DFT results

Ag3CrO4Cl [P4/nmm] / r²SCAN / elastic constant C11: 88.1 GPa / elastic constant C12: 57.3 GPa / elastic constant C13: 57.7 GPa / elastic constant C33: 81.1 GPa / elastic constant C44: 6.7 GPa / elastic constant C66: 6.4 GPa
Sc7Ni2Te2 [#44] / r²SCAN / elastic constant C11: 128 GPa / elastic constant C12: 55.7 GPa / elastic constant C13: 55.4 GPa / elastic constant C22: 134 GPa / elastic constant C23: 53.8 GPa / elastic constant C33: 108 GPa
La4IrAg [#216] / r²SCAN / elastic constant C11: 53.1 GPa / elastic constant C12: 50.3 GPa / elastic constant C44: 13.9 GPa
Y3Mg3RhCuAl [#174] / r²SCAN / elastic constant C11: 89.3 GPa / elastic constant C12: 40.6 GPa / elastic constant C13: 58.8 GPa / elastic constant C33: 91.9 GPa / elastic constant C44: 45.2 GPa
Sr2Pd6GaP [#166] / r²SCAN / elastic constant C11: 141 GPa / elastic constant C12: 69.5 GPa / elastic constant C13: 82.5 GPa / elastic constant C33: 112 GPa / elastic constant C44: 24.9 GPa / elastic constant C14: -13.4 GPa
CaLaPtZn [Amm2] / r²SCAN / elastic constant C44: 21.8 GPa / elastic constant C55: 28.9 GPa / elastic constant C66: 29.3 GPa
Sc6InBi [#123] / r²SCAN / elastic constant C11: 95.4 GPa / elastic constant C12: 49.8 GPa / elastic constant C13: 47.7 GPa / elastic constant C33: 97.5 GPa / elastic constant C44: 52.5 GPa / elastic constant C66: 52.7 GPa
CoPdPt3 [#12] / r²SCAN / elastic constant C44: 62.4 GPa / elastic constant C55: 104 GPa / elastic constant C66: 102 GPa / elastic constant C15: -4.0 GPa / elastic constant C25: 7.4 GPa / elastic constant C35: 13.2 GPa
HfNbCoSi2 [#12] / r²SCAN / elastic constant C44: 131 GPa / elastic constant C55: 121 GPa / elastic constant C66: 130 GPa / elastic constant C15: 8.2 GPa / elastic constant C25: -1.1 GPa / elastic constant C35: 8.3 GPa
CaP6N12H4 [Cmce] / r²SCAN / elastic constant C44: 63.9 GPa / elastic constant C55: 60.6 GPa / elastic constant C66: 94.4 GPa
Ca3InN3 [#63] / r²SCAN / elastic constant C11: 157 GPa / elastic constant C12: 47.4 GPa / elastic constant C13: 55.0 GPa / elastic constant C22: 120 GPa / elastic constant C23: 38.2 GPa / elastic constant C33: 157 GPa
Ba2VN3 [#64] / r²SCAN / elastic constant C44: 24.0 GPa / elastic constant C55: 41.9 GPa / elastic constant C66: 16.6 GPa
VIr2Pt [#40] / r²SCAN / elastic constant C11: 582 GPa / elastic constant C12: 202 GPa / elastic constant C13: 210 GPa / elastic constant C22: 569 GPa / elastic constant C23: 190 GPa / elastic constant C33: 559 GPa
Sc4PdGe3 [#25] / r²SCAN / elastic constant C11: 142 GPa / elastic constant C12: 95.2 GPa / elastic constant C13: 51.9 GPa / elastic constant C22: 146 GPa / elastic constant C23: 57.2 GPa / elastic constant C33: 193 GPa
NbV4W [#216] / r²SCAN / elastic constant C11: 337 GPa / elastic constant C12: 169 GPa / elastic constant C44: 86.8 GPa
La5Al2Bi [I4/mcm] / r²SCAN / elastic constant C11: 68.9 GPa / elastic constant C12: 36.3 GPa / elastic constant C13: 36.6 GPa / elastic constant C33: 45.7 GPa / elastic constant C44: 25.4 GPa / elastic constant C66: 27.5 GPa